First-principles data

With r2SCAN, we obtain for Cd incorporated on the Ga sublattice (site 1 of 4) in InGa4BP6 (P1, no. 1) (substituted fraction x = 1/8) an a-axis length of 3.802 angstrom, a lattice parameter b of 6.602 angstrom, a unit-cell edge length c of 10.24 angstrom, an average distance from the dopant site to its 4 nearest neighbors of 2.502 angstrom and a relative change in volume per atom of 1.304 %.
With PBEsol, we obtain for GaPb7S4Te4 (Cm, no. 8) (close dopant pair) an a-axis length of 14.78 angstrom, a lattice parameter b of 16.62 angstrom, a unit-cell edge length c of 10.64 angstrom and a closest separation of the Ga atom pair of 3.340 angstrom.
With HSE06, we obtain for Cd8S3Se3Te2 (Pm, no. 6) an a-axis length of 6.124 angstrom, a lattice parameter b of 8.711 angstrom and a unit-cell edge length c of 8.710 angstrom.
Calculations on Hg4SiSe6 (Cc) with PBEsol yield an a-axis length of 12.84 angstrom, a lattice parameter b of 7.432 angstrom and a unit-cell edge length c of 12.77 angstrom.